DFT results

| Compound | Case | Functional | Orientationally averaged effective hole mass (harmonic average) [mₑ] |
|---|---|---|---|
| c-BN | +1% biaxial strain in the (001) plane | GLLB-SC | 0.413 |